| formula | space group | case | functional | VBM depth below vacuum [eV] |
|---|---|---|---|---|
| ScSe₂ | - | slab cut parallel to the (001) plane, about 10 Å thick, with S for the outermost Se | HSE06 hybrid DFT | 6.09 |
| UO2F2 | R-3m | sheet, 3 layers | r2SCAN meta-GGA | 9.14 |